First-principles data

When a neutral vanadium-on-chromium antisite in CrV2Ti [P4/mmm, No. 123] (periodic cell with 32 atoms) is calculated with HSE06 hybrid DFT, the density of states within about 0.4 eV of the Fermi level is 1.010 states/eV per atom.
When Al substituting for Zn in LaAgZn2 [Fm-3m] (1 in 16) is calculated with r2SCAN meta-GGA, the density of states within about 0.4 eV of the Fermi level is 0.428 states/eV per atom.
We ran HSE06 hybrid DFT on Nb substituting for Ru in Ru2Al3 [I4/mmm] (1 in 10) and found that its density of states within about 0.4 eV of the Fermi level is 0.205 states/eV per atom.
When Yb9Si13Ge2 [R3, No. 146] (two solute atoms far from each other) is calculated with GGA-PBEsol (remark: doubtful), the density of states within about 0.4 eV of the Fermi level is 3.069 states/eV per atom.
When the neutral Va(B) defect (3-fold site) in W2CaB6 [Immm, No. 71] (periodic cell with 27 atoms) is calculated with r2SCAN+rVV10, the density of states within about 0.4 eV of the Fermi level is 0.297 states/eV per atom.
When CoNi2Cu5 [Pm] is calculated with HSE06 hybrid DFT, the density of states within about 0.4 eV of the Fermi level is 0.260 states/eV per atom, the spin polarisation near the Fermi level is -18.22 % and the largest spin moment on one atom is 2.186 μB.
When a neutral V vacancy (site 2 of 2) in V4AuCuC2 [P-6m2] (32-atom cell) is calculated with DFT-LDA, the density of states within about 0.4 eV of the Fermi level is 0.765 states/eV per atom.
When the Sb(Ir) defect in NiAs-type SnIr [P6_3/mmc, No. 194] (8.33% Sb substitution) is calculated with GGA-PBEsol, the density of states within about 0.4 eV of the Fermi level is 0.506 states/eV per atom.
We ran r2SCAN+D3(BJ) on the Mo(Zr) defect (next to 3 N) in Zr3CN [R3m, No. 160] (1/21 substitution) and found that its density of states within about 0.4 eV of the Fermi level is 0.497 states/eV per atom.
We ran HSE06 hybrid DFT on the Zr(Ta) defect in W7Ta [P-4m2, No. 115] (1/4 substitution) and found that its density of states within about 0.4 eV of the Fermi level is 0.437 states/eV per atom.
We ran HSE06 hybrid DFT on the Cu(Au) defect (next to 6 Al and 4 Au) in Al2Au3 [Pnma, No. 62] (1/24 substitution) and found that its density of states within about 0.4 eV of the Fermi level is 0.190 states/eV per atom.
When Ni2Co2W3NbGe4 [Pm, No. 6] is calculated with HSE06 hybrid DFT, the density of states within about 0.4 eV of the Fermi level is 0.397 states/eV per atom and the energy of mixing from NbW3Ni4Ge4 and NbW3Co4Ge4 in the Pm structure is 19.25 meV/atom.
When the neutral Va(Sn) defect in Bi2SnBa2 [P4/mbm, No. 127] (periodic cell with 30 atoms) is calculated with rev-vdW-DF2, the density of states within about 0.4 eV of the Fermi level is 0.461 states/eV per atom.
When the Pd(Co) defect in L12 Co3V (1/24 substitution) is calculated with vdW-DF-cx, the density of states within about 0.4 eV of the Fermi level is 1.010 states/eV per atom.
We ran GGA-PBEsol on Pd6FeMg [P4/mmm, No. 123] and found that its density of states within about 0.4 eV of the Fermi level is 0.856 states/eV per atom, its spin polarisation near the Fermi level is -12.16 % and its largest spin moment on one atom is 3.247 μB.
When the neutral Sb(Ge) defect in Sr5Ge2Sb [Fmmm, No. 69] (periodic cell with 32 atoms) is calculated with r2SCAN meta-GGA, the density of states within about 0.4 eV of the Fermi level is 0.321 states/eV per atom.